Pt₅FeZn₄ (P4/mmm)
functional: PET-OMat-S (machine-learned potential)
remark: without LO-TO splitting
highest Γ-point phonon frequency: 243 cm⁻¹

Hf₅Mn₄Ru (P4/mmm)
functional: MACE-MPA-0 (machine-learned potential)
remark: without LO-TO splitting
highest Γ-point phonon frequency: 222 cm⁻¹

RhIn₃ (Cmcm)
functional: MACE-MPA-0 (machine-learned potential)
remark: without LO-TO splitting
highest Γ-point phonon frequency: 157 cm⁻¹

NbWCo₉Cu (R3m)
functional: DFT-PBEsol
remark: without LO-TO splitting
highest Γ-point phonon frequency: 285 cm⁻¹

ZrTiPd₂Si₂ (P-4m2)
functional: DFT-PBEsol
remark: without LO-TO splitting
highest Γ-point phonon frequency: 335 cm⁻¹

La₂Au₃AlSn₄ (P-4m2)
functional: PET-OMAD-S (machine-learned potential)
remark: without LO-TO splitting
highest Γ-point phonon frequency: 248 cm⁻¹

CoNi2Ge (P4/mmm)
functional: DFT-PBEsol
remark: without LO-TO splitting
highest Γ-point phonon frequency: 302 cm⁻¹

Sr3Al2In4 (C2/m)
functional: PET-OMat-S (machine-learned potential)
remark: without LO-TO splitting
highest Γ-point phonon frequency: 247 cm⁻¹

InSbCl₆ (C2/m)
functional: PET-MAD-S 1.6 (machine-learned potential)
remark: without LO-TO splitting
highest Γ-point phonon frequency: 304 cm⁻¹

TaCu₅ (Cmmm)
functional: DFT-PBEsol
remark: without LO-TO splitting
highest Γ-point phonon frequency: 228 cm⁻¹

lanthanum pyrosilicate (La₂Si₂O₇) (C2/m)
functional: DFT-PBEsol
remark: without LO-TO splitting
highest Γ-point phonon frequency: 1001 cm⁻¹

GdBi₂O₄Cl (P4/mmm)
functional: MACE-MPA-0 (machine-learned potential)
remark: without LO-TO splitting
highest Γ-point phonon frequency: 511 cm⁻¹